Calculated properties

W2NbB2 (P4/mbm)
functional: HSE06
formation energy: -0.4 eV/atom

In4NP3 (Cm)
functional: PET-OMat-S (machine-learned potential)
formation energy: -0.1 eV/atom

SrMg2In3Pd2 (Cm)
functional: optPBE-vdW
formation energy: -0.5 eV/atom

ScAlSn (I4/mmm)
functional: r2SCAN+rVV10
remark: doubtful: it includes the strain energy of another functional's geometry
formation energy: -0.5 eV/atom

Y5Ge (C2/m)
functional: LDA
remark: doubtful: it includes the strain energy of another functional's geometry
formation energy: -0.2 eV/atom

ScInAl2N4 (P-4m2)
functional: SevenNet-0 (machine-learned potential)
formation energy: -1.0 eV/atom

TaRu2Cu (I-4m2)
functional: r2SCAN+rVV10
formation energy: -0.1 eV/atom

WPt3 (Pm-3m)
functional: GGA-PBEsol
formation energy: -0.1 eV/atom